InP, O atom occupying a P lattice site, charge +1, Td symmetry by r²SCAN → O–In separation averaged over 4 neighbours of the defect's oxygen atom (64-site supercell, single-k-point sampling) 2.368 Å, total magnetic moment (spin contribution) 0 μB